We ran rev-vdW-DF2 on CH3CH2CH2 adsorbed on RuAl(110) exposing both Al and Ru atoms and found that its shortest adsorbate-to-substrate C–Ru bond distance is 2.22 Å, its shortest adsorbate-to-substrate C–Al bond distance is 2.41 Å, its shortest adsorbate-to-substrate H–Ru bond distance is 1.81 Å, its longest C–H bond in the adsorbed species is 1.22 Å and its longest carbon-carbon bond length in the adsorbate is 1.53 Å.
We ran HSE06 on r2SCAN geometries on a Ga atom (with a share of the trapped electrons; neighbours O at 1.91, 1.96 and 2.01 Å; nearest metal In at 2.78 Å; 1.56 Å from the defect) at an O vacancy with one H 2.2 Å away (charge -1; as H on metal; the missing O was bonded to 3 In and 1 Ga; the metals nearest to the vacant site are Ga at 1.6 Å, In at 2.2 Å, In at 2.5 Å, In at 2.5 Å and Ga at 3.4 Å) in amorphous In-Ga-Zn-O (In:Ga:Zn = 2:1:2) (remark: such values missed their lab check; a learned potential made the glass; it may ionize in a larger cell; metals trap two of the electrons, and in HSE06 such forms are almost never as stable as charge +1) and found that its ⁷¹Ga quadrupole coupling constant (C_Q) is -25.3 MHz and its quadrupolar asymmetry parameter ηQ is 0.22.
When a C atom (in C9H24HfN3; bonded to 2 H, N and C; one of 3 alike) of the adsorbed product of the step O-H* + Hf(NEtMe)4 → O-Hf(NEtMe)3* + HNEtMe on hydroxylated α-Al2O3(0001) surface with 5.1 terminal and 5.1 bridging OH groups per nm² (coverage = 0.73/nm2) is calculated with HSE06 ΔSCF on r2SCAN+rVV10 geometries (remark: its lab check passed, but had no case like this; the product may have lower forms), the C 1s core-level binding energy (CLBE, from the surface's pre-adsorption vacuum level, aligned to one measured peak) is 290.47 eV.
When the etch step *ZnF + HF(g) → *ZnF-F + H (on 1 O), where F is shared with Zn (HF splitting its H-F bond; once the site has reacted with 1 HF) on clean wurtzite ZnO(10-10) surface (supercell cross-section 1.34 nm²) is calculated with r2SCAN+rVV10, the new Zn-F bond length in the product is 2.05 Å.
We ran optB88-vdW on rev-vdW-DF2 geometries on an ordered monolayer of the thiol C2H6S (R-SH → RS* + ½ H2, R = ethyl) on clean Al(111) (4.84 × 10¹⁴ molecules/cm², 1 per cell) (remark: not checked against measurements; a thicker slab binds a little more weakly) and found that its reaction energy per molecule relative to the uncoated surface and gas-phase molecules (negative = favorable) is -1.36 eV.
We ran CCSD(T) with measured sublimation enthalpies on the reaction of WO2Cl2 gas with 3 CH3CH(CH3)OH gas to form solid tungsten, 3 CH3C(CH3)O(g), 2 HCl(g) and 2 H2O(g) and found that its ΔH(298 K) of reaction is 2.28 eV.
We ran harmonic transition-state theory on optB88-vdW//rev-vdW-DF2 on the elementary step Al(CH3)ClI* → AlClI* + CH3* over Al/Cu-terminated CuAl2(101) (θ phase) (remark: the same calculation in rev-vdW-DF2 missed its lab check on barriers) and found that its 200 °C forward rate constant, log10(k/s⁻¹) is 6.4, its 300 °C forward rate constant, log10(k/s⁻¹) is 7.4, its 400 °C forward rate constant, log10(k/s⁻¹) is 8.1, its 300 °C reverse rate constant per site at unit coverages, log10(k/s⁻¹) is 9.0 and its log10 of the fraction of gas-phase collisions with the surface that lead to reaction at 300 °C is 0.0.
We ran PBEsol on HSE06 geometries on a complex of Sn replacing Si and Zr replacing Si in alpha-quartz silica in P3221 (charge +1, spin 1/2, about C1 symmetry, nucleus: Si with 4 O at 1.59 to 1.63 Å, 3.71 Å from the atom with the most spin) and found that its spin-up minus spin-down electron count in the atom's Voronoi cell is 0.000 electrons.
When the recoil ejection of WO from the surface of adsorbate-free monoclinic WO3(001) (WO recoiling as a unit along the outward normal, bound to the surface by 5 W–O bonds, its W initially 1.65 Å below the uppermost atom, 1.08 nm² supercell at 0 K) is calculated with RPBE on r2SCAN geometries (remark: not checked against measurements), the unrelaxed binding energy of WO (cost of removal as a neutral unit, all atoms fixed) is 17.48 eV.
When an extra Co atom in amorphous AlN (mean over cells' lowest sites) is calculated with r²SCAN (remark: not checked against measurements; a learned potential made the glass; an electronic state is unsure; charge or spin leaves the guest in some cells; inside a band), the charge-state transition level (3+/2+) referenced to the VBM is -0.29 eV.
When a complex of a substitutional Au atom and the Cr interstitial in Si (silicon) (charge -1, spin 2, about Cs symmetry, nucleus: Si with 4 Si at 2.32 to 2.42 Å and 1 Cr at 2.51 Å, 2.51 Å from the atom with the most spin) is calculated with PBEsol on HSE06 geometries (remark: not a gapped ground state in this method; sensitive to the k-mesh), the spin-up minus spin-down electron count in the atom's Voronoi cell is 0.106 electrons.
We ran HSE on Ba replacing B in cubic boron phosphide (remark: unreliable, as a larger cell changes the relaxation energy greatly; not checked against measurements) and found that its E_rel (h⁺ capture at q = -1) is 0.16 eV and its average phonon energy for hole capture in charge state -1 is 52 meV.
When an O atom (bonded to 2 Ga and 1 Zn; 3.68 Å from the defect) at interstitial H (charge +1; as a hydroxyl; nearest metals Ga at 2.3 Å, Zn at 2.3 Å, Ga at 2.4 Å, Ga at 2.5 Å and In at 2.8 Å) in amorphous In-Ga-Zn-O (In:Ga:Zn = 1:4:1) is calculated with LAK on r2SCAN geometries (remark: such values missed their lab check; a learned potential made the glass), the ¹⁷O quadrupole coupling C_Q (eQV_zz/h) is 5.38 MHz.
We ran r²SCAN on Pd dissolved interstitially in a-SiCN:H with 39% H (midgap Fermi level) (remark: not checked against measurements; the glass is a bond-switching model) and found that its equilibrium charge state is 0.00 e.
We ran ωB97X-D3(BJ) on the gas-phase reaction SnCl2 + HI → SnClI + HCl and found that its length of the first reactant's tin–chlorine bond undergoing reaction is 2.35 Å, its Mayer bond order of the reacting Sn-Cl bond in the first reactant is 1.01, its Sn Hirshfeld charge (first reactant) is 0.49 e, its length of the reacting H–I bond in the second reactant is 1.61 Å and its MBO of the reacting H–I bond in reactant 2 is 0.99.
We ran HSE on an N vacancy with added F near the Si3N4/Si(001) interface (distance from interface 1 into the amorphous Si3N4: 3.7 Å) (remark: one site in one model) and found that its spin-only total magnetic moment of the supercell, charge state +1 is 1 Bohr magnetons, its shortest bond length of the F atom, to Si, charge state +1 is 1.638 Å, its intrinsic atomic orbital (IAO) partial charge of F in charge state +1 is -0.49 e and its highest Hirshfeld atomic spin density, on Si, q = +1 is 0.27 Bohr magnetons.